DFT results

HSEsol gives Sr₇MgHg₈S₁₆ (#2) a net magnetization of 0.00 μ_B/atom. r2SCAN+rVV10 predicts that ThWGe₂ (#62) has a net magnetization of 0.00 μ_B/atom. r2SCAN predicts that spinel MgIn2O4 (Fd-3m) has a net magnetization of 0.00 μ_B/atom. r2SCAN gives CaIn₅O₈ (#216) a net magnetization of 0.00 μ_B/atom. r2SCAN+rVV10 predicts that La₄SiO₂ (#63) (remark: the magnetic order is undecided) has a net magnetization of 0.12 μ_B/atom. r2SCAN gives ThGeN (#11) a net magnetization of 0.00 μ_B/atom. HSE06 predicts that YAgO₂ (#194) has a net magnetization of 0.00 μ_B/atom. r2SCAN predicts that BaCaFeN₂ (#12) has a net magnetization of 0.00 μ_B/atom. r2SCAN gives CaLu₂Co₉ (#166) a net magnetization of 1.12 μ_B/atom. r2SCAN+rVV10 predicts that Mg2GeSe4 (I-42m) has a net magnetization of 0.00 μ_B/atom. HSE06 predicts that yttrium oxytelluride (#139) has a net magnetization of 0.00 μ_B/atom. r2SCAN predicts that Ca₅Rh (#62) has a net magnetization of 0.00 μ_B/atom. r2SCAN+rVV10 gives orpiment (arsenic trisulfide) a net magnetization of 0.00 μ_B/atom. r2SCAN gives Na₂Nb₄O₁₁ (#9) a net magnetization of 0.00 μ_B/atom. r2SCAN gives IrW₂₃N₄₈ (#21) (remark: the magnetic order is undecided) a net magnetization of 0.01 μ_B/atom. r2SCAN+rVV10 predicts that In3GaSb4 (P-43m) has a net magnetization of 0.00 μ_B/atom. r2SCAN gives Cr₁₁Ru₄ (#136) a net magnetization of 0.00 μ_B/atom. HSEsol predicts that CsLa3O5 (Pnma) has a net magnetization of 0.00 μ_B/atom. r2SCAN+rVV10 gives Bi2In3S7 (Cmc21) a net magnetization of 0.00 μ_B/atom. r2SCAN+rVV10 predicts that LaPt4In6 (I-42m) has a net magnetization of 0.00 μ_B/atom. r2SCAN predicts that Zr₂Fe₂Co₁₅ (#166) has a net magnetization of 1.54 μ_B/atom. r2SCAN gives Nb6Cu7 (R-3m) a net magnetization of 0.17 μ_B/atom. r2SCAN predicts that FeTa2O6 (P42/mnm) has a net magnetization of 0.00 μ_B/atom. r2SCANh predicts that BiCu₁₆Al₁₅Se₁₆S₁₆ (#5) has a net magnetization of 0.00 μ_B/atom. HSE06 predicts that cesium stannate (#63) has a net magnetization of 0.00 μ_B/atom. r2SCAN predicts that SnBi (#225) has a net magnetization of 0.00 μ_B/atom. r2SCAN predicts that Sc₃GaC (#221) has a net magnetization of 0.00 μ_B/atom. HSE06+D3 predicts that ZnAl₂GeN₄ (#121) has a net magnetization of 0.00 μ_B/atom. r2SCAN predicts that ScNbCN (#160) has a net magnetization of 0.00 μ_B/atom. r2SCAN predicts that Ni₉Pt₂Sb (#123) (remark: the magnetic order is undecided) has a net magnetization of 0.48 μ_B/atom. r2SCAN predicts that Fe₆Ga₂C (#123) has a net magnetization of 0.61 μ_B/atom. r2SCAN gives Ag₂InGaTe₄ (#82) a net magnetization of 0.00 μ_B/atom.